Calculated properties

compound; space group; system; theory; remark; result
CH3O* → HCHO* + H* on Ir(111); -; -; harmonic transition-state theory on RPBE//rev-vdW-DF2; -; "log₁₀ of the forward rate constant kf (s⁻¹) at 200 °C 11.2; log₁₀ of the forward rate constant kf (s⁻¹) at 300 °C 11.4; log₁₀ of the forward rate constant kf (s⁻¹) at 400 °C 11.6; log10 of the reverse reaction rate per site in s⁻¹ at unit coverages and 300 °C 9.0"
clean NiAl(110); -; "C atom (bonded to 3 H and C; one of 2 alike) of intact adsorbed SiH3(NEt2), adsorbed at an areal density of 1.08/nm²"; r²SCAN ΔSCF on r²SCAN+rVV10 geometries; not checked against measurements; initial-state part of the C 1s shift (relative to C bonded to 3 H and C in gaseous SiH3(NEt2), after adding the adsorbate-free surface's work function) 1.17 eV
amorphous InGaZnO4; -; "In atom (with a share of the trapped electrons; neighbours O at 2.19, 2.23, 2.35 and 2.36 Å; nearest metal Zn at 2.69 Å; 3.23 Å from the defect) at interstitial H (charge -1; as a hydroxyl; nearest metals Ga at 2.5 Å, In at 2.6 Å, Zn at 2.8 Å, Zn at 2.9 Å and In at 3.1 Å)"; r2SCAN; "a learned potential made the glass; it may ionize in a larger cell; metals trap two of the electrons, and in HSE06 such forms are almost never as stable as charge +1"; change in atomic-sphere s occupancy Δns (same atom, with the defect minus without) 0.18
adsorbate-free Si(001)-(2×1); -; reaction SiH4(g) → SiH3* + H* (dissociative adsorption) at neighbouring atoms of two dimers in one row (bare Ge and bare Ge), surface cell area 2.36 nm²; HSE06-D3(BJ)//r²SCAN+rVV10; "r2SCAN+rVV10 missed its lab check on barriers; a state with two lone dangling bonds may have a lower, spin-polarized form"; "activation barrier relative to the adsorbed state 0.67 eV; transition-state energy relative to the separated reactants 0.18 eV; activation energy of the reverse reaction 1.72 eV; overall activation energy, largest rise from any state to a later one 0.67 eV"
adsorbate-free Si(001)-(2×1); -; reaction SiH3Cl(g) → SiH2Cl* + H* (dissociative adsorption) at neighbouring atoms of two dimers in one row (bare Si and bare Si), surface cell area 2.36 nm²; HSE06-D3(BJ)//r²SCAN+rVV10; "r2SCAN+rVV10 missed its lab check on barriers; the path was followed in a higher electronic state"; "activation barrier relative to the adsorbed state 0.39 eV; transition-state energy relative to the separated reactants -0.21 eV; activation energy of the reverse reaction 2.11 eV"
the gas-phase dissociation SbO2Cl⁻ → SbO2⁻ + Cl; -; -; ωB97M-V//ωB97X-D3(BJ); not checked against measurements; E_diss at 0 K 2.46 eV
H2PO4⁻-induced splitting of In(OH)2(H2O)-OIn(OH)2(H2O) (In2O3 model cluster) at its In–O bond under aqueous conditions; -; 1 M etchant, 3 more waters treated explicitly, bond from the metal to the incoming group forms first; ωB97M-V/C-PCM//B3LYP-D4; "this method missed its lab check; includes the metal's uptake of water; the metal may hold too few waters; forms with a further bridge, which can be much lower, were left out"; ΔG(separated reactants → product complex) at 25 °C -52.2 kJ/mol
XeF2 adsorbed on bare α-quartz SiO2(0001), closed by siloxane bridges; -; coverage 0.70 per nm², intact; r²SCAN+rVV10; not checked against measurements; binding energy to the surface (negative if bound) -0.34 eV
regular Si-O bond near the interface of orthorhombic Hf0.5Zr0.5O2(100) on amorphous SiO2; -; 0.6 Å into the amorphous SiO2 from interface 1, total charge 0, reaction: among the atoms of Si-O + HF, a step that breaks Hf-O, Hf-O, Si-O, Si-F and O-H and forms Hf-O, Hf-O, Si-F, Si-O and O-H; r2SCAN; "one path at one site in one model; may include a change elsewhere in the stack; not checked against measurements"; "ΔEIS vs. neutral site + HF(g) -1.05 eV; energy change from the isolated neutral site and gaseous HF to the final state 0.88 eV"
a free-standing (11-20) film of 10 cation layers cut from wurtzite (P63mc) GaN; -; with 1 HCl taken up on each face per 29 Å² cell; r²SCAN+rVV10; not checked against measurements; "mean metal–ligand bond distance ⟨d⟩ in metal layer 1 numbered from the surface and averaged over the two faces 1.946 Å; mean metal–ligand bond distance ⟨d⟩ in metal layer 2 numbered from the surface and averaged over the two faces 1.940 Å; mean metal–ligand bond distance ⟨d⟩ in metal layer 3 numbered from the surface and averaged over the two faces 1.952 Å; mean metal–ligand bond distance ⟨d⟩ in metal layer 4 numbered from the surface and averaged over the two faces 1.948 Å; mean metal–ligand bond distance ⟨d⟩ in metal layer 5 numbered from the surface and averaged over the two faces 1.948 Å"
zinc-blende boron phosphide; -; substitutional magnesium on the boron site (Mg_B); r2SCAN; this charge state isn't settled; "shortest Mg–P bond length, q = +1 2.25 Å; Mg off-site displacement, q = +1 0.16 Å"
cobalt (Co); Fm-3m; suspended (111)-oriented film, 0.8 nm in thickness,, 4 monolayers; PBEsol; -; "relaxed interlayer spacing d_1,2 (layers numbered from the top) 1.927 Å; relaxed interlayer spacing d_2,3 (layers numbered from the top) 2.057 Å; relaxed interlayer spacing d_3,4 (layers numbered from the top) 1.927 Å"
contact between two (001) faces of C54-phase TiSi2 with 3.4 interfacial chlorine atoms per square nanometer; -; bottom layer first, close-packed atomic rows parallel, lattice parameters ordered a < b < c; r2SCAN; "this method missed its lab check; an idealized interface; the parted faces rebuild; it has moments that may be an artifact"; W_sep,min 1.88 J m⁻²
one F atom filling a monovacancy 3.0 Å beneath the Ru(10-10) surface; -; -; rev-vdW-DF2; -; "height of the fluorine atom over the uppermost atoms of the pristine surface -3.37 Å; F displacement from the ideal lattice site 0.67 Å; shortest F–Ru distance 2.20 Å; Bader charge of the fluorine atom -0.68 e; max. host atom displacement 0.08 Å"
atomic Cl adsorbed on fluorinated monoclinic HfO2(001), with 7.6 bridging F per nm²; -; areal density of adsorbates: 0.95 nm⁻²; ωB97M-V//r²SCAN+rVV10; "not checked against measurements; one of several forms of this termination; the surface is metastable, as it has a lower form"; "binding energy to the surface (negative if bound) -0.82 eV; adsorption energy with respect to 1/2 Cl2(g) 0.43 eV"
wurtzite-type Al0.67Sc0.33N with yttrium substituted on 8.33% of the cation sites; -; (0001) film, εxx = εyy = +1%, single SQS cell (Al28Sc16Y4N48), single ferroelectric domain; r2SCAN; not checked against measurements; "elastic stiffness constant C11 271 GPa; elastic stiffness constant C12 140 GPa; elastic stiffness constant C13 128 GPa; elastic stiffness constant C33 177 GPa; elastic stiffness constant C44 103 GPa"
self-localized holes in the peroxide configuration (q = +2) in an amorphous In-Zn-O network with 1 In to every 1 Zn; -; charge +2, as a peroxide ion, with O bonded to Zn at 2.10 Å, In at 2.16 Å, In at 2.30 Å, and O bonded to Zn at 2.03 Å, Zn at 2.07 Å; r2SCAN; a learned potential made the glass; "bond distance R_O–O 1.499 Å; highest harmonic LVM wavenumber of the defect in a rigid host 836 cm^-1; mean q_Bader of that O -0.71 e"
gas-phase reaction SnCl3(OMe) → SnCl3 + OMe; -; -; a collision-limit estimate on CCSD(T)//PBE0-D3(BJ); not checked against measurements; "upper bound on log10(k∞/s⁻¹) at 200 °C -15.6; upper bound on log10(k∞/s⁻¹) at 300 °C -9.7; upper bound on log10(k∞/s⁻¹) at 400 °C -5.5"
Si on Ta's site in amorphous Ru37Ta37N26; -; mean over sites; r2SCAN; "not checked against measurements; a learned potential made the glass; only 2 sites gave a value"; substitution energy relative to bulk Si and bulk Ta 1.49 eV
a-InGaZnO (In:Ga:Zn = 5:1:6); -; "Zn atom (neighbours O at 1.97, 2.02, 2.02 and 2.05 Å; H at 1.78 Å; nearest metal Zn at 2.76 Å; 1.78 Å from the defect) at interstitial H (charge 0; as H on metal; nearest metals Zn at 1.8 Å, Zn at 1.9 Å, In at 2.1 Å, Zn at 2.1 Å and In at 3.2 Å)"; LAK on r²SCAN geometries; "a learned potential made the glass; the structure isn't a minimum in HSE06; the isotropic part lacks core polarization; this form is never the stable one in HSE06"; "isotropic part of the ⁶⁷Zn hyperfine interaction -26.3 MHz; smallest-magnitude ⁶⁷Zn A-tensor principal component -11.9 MHz; intermediate-magnitude principal component of the zinc-67 hyperfine interaction -30.3 MHz; largest-magnitude principal value of the ⁶⁷Zn hyperfine tensor -36.7 MHz"
zinc-blende gallium arsenide; -; interstitial magnesium atom (Mg_i), most stable configuration on the diffusion path; HSE06; "a rival form or path lies close; the same calculation in r2SCAN missed its lab check"; one third of the trace of the isotropic elastic dipole tensor, Tr(P)/3, in the +2 charge state with the Fermi energy at the valence-band edge (positive if the defect expands the lattice) 9.5 eV
the aqueous cleavage of the Si-Si bond of SiH2(SiH3)-SiH3 (a cluster model of silicon) by HF2⁻; -; 3 further explicit waters, etchant at 1 mol/L, an alternative to the lowest path found, associative path; ωB97M-V/C-PCM//B3LYP-D4; this method missed its lab check; ΔG‡ at 25 °C (maximum rise in G from the reactants or any prior minimum) 111.5 kJ/mol
freestanding (001)-oriented monoclinic ZrO2 (P21/c) thin film with a thickness of 4 cation layers; -; no adsorbates; one-shot HSE06 on r²SCAN+rVV10 orbitals and geometries; "this method missed its lab check; the k-mesh can miss a band edge"; bulk-referenced ionization potential (average of the two surfaces) 8.38 eV
SiO2/Si(001) stack (structure 4); -; "Si atom (bonded to 4 O at 1.61 to 1.63 Å; 1.9 Å into the amorphous SiO2 from the interface) in a stack"; r²SCAN ΔSCF on HSE06 geometries; "atoms' shifts narrowly missed their lab check; one small model of the interface; the frozen core made Si's shifts 12% too large in test molecules; includes this model's interface dipole"; Si 2p XPS peak shift towards higher binding energy from the average position inside the elemental silicon 3.74 eV
4H-silicon carbide; -; fluorine-fluorine pair (F_i–F_C), charge-state-specific ground-state geometry; DD-r²SCAN; not checked against measurements; "(+/2+) CTL above the VBM 2.39 eV; pressure dependence of the (+2/+1) level above EV, d(ET − EV)/dP 5 meV/GPa; d[EC − ε(+2/+1)]/dP -2 meV/GPa"
a-InGaZnO (In:Ga:Zn = 3:1:2); -; O atom (bonded to 2 In and 1 Zn at 1.96 to 2.07 Å), defect-free quenched configuration #4; HSE06 on r²SCAN geometries; "such values missed their lab check; a learned potential made the glass"; ¹⁷O QCC (C_Q) -4.56 MHz
Mg3Ni2Ga; Fd-3m; r2SCAN structure; HSE06 + Boltzmann transport with a constant mean free path; the same calculation in r2SCAN missed its lab check; ordinary RH at 295 K (low-field limit, negative if electron-like) -1.49 ×10⁻¹⁰ m³/C
Mg-doped rutile TiO2 with 1 Mg replacing Ti and 1 O vacancy per 8 formula units; -; coherent epitaxial (101) film on MoO2, most stable of the arrangements tested, P1 structure, in the ideal rutile frame; PBEsol; "not checked against measurements; for one orientation of the dopants; the cell is polar, so this may be a frozen ferroelectric's response; undoped rutile TiO2 comes out much too soft; includes local shifts around the defects"; ionic contribution to the polarization based on formal charges 13.5 μC cm⁻²
a-InGaZnO (In:Ga:Zn = 3:1:1); -; In atom (bonded to 6 O at 2.11 to 2.36 Å), defect-free quenched configuration #1; r²SCAN with semicore states; "such values missed their lab check, which had only other elements; a learned potential made the glass"; ¹¹⁵In NQCC (C_Q) 179 MHz
wurtzite AlN with Mg on 8.33% of the cation sites and O on 8.33% of the anion sites; -; no applied stress, one quasirandom Al44Mg4N44O4 supercell, single-domain homogeneous reversal by way of the h-BN-type structure; PBEsol; "the same calculation in r2SCAN+rVV10 missed its lab check; real films switch at far lower fields"; "intrinsic coercive field for forward switching, from the steepest slope of the energy path 23.4 MV/cm; homogeneous-switching coercive field from the path's steepest slope, backward 23.5 MV/cm"
cubic yttria; -; interstitial copper atom (Cu_i); r2SCAN; -; "Bader charge on Cu for defect charge state q = +3 1.15 e; Bader charge on Cu for defect charge state q = +2 0.96 e; Bader charge on Cu for defect charge state q = +1 0.54 e"
Zr(NEtMe)4 adsorbed on a free monolayer of MoS2; -; associative (non-dissociative) adsorption at 0.72 nm⁻²; rev-vdW-DF2//r²SCAN+rVV10; not checked against measurements; binding energy to the surface (negative if bound) -0.86 eV